Computed values

Q: What does HSE give for Sc on Hf's site near the interface of monoclinic HfO2(001) on amorphous SiO2 (site bonded to 7 O atoms, 1.1 Å on the monoclinic HfO2 side of interface 2) (remark: one site in one model; a metastable level; involves a charge at which the stack's own anions bond to each other; this method missed its lab check)?
A: The transition level above valence band of monoclinic HfO2 (+1/0) is 1.28 eV, the transition level below conduction band of monoclinic HfO2 (+1/0) is 4.40 eV, the transition level above valence band of amorphous SiO2 (+1/0) is 1.89 eV and the transition level below conduction band of amorphous SiO2 (+1/0) is 5.59 eV.